Computed values

With CCSD(T)//ωB97X-D3(BJ), we obtain for the gas-phase dissociative ionization e⁻ + BH2(OtBu) → BH(OtBu)⁺ + H + 2 e⁻ (remark: not checked against measurements) a thermodynamic energy threshold E_thr at 0 K of 10.17 eV.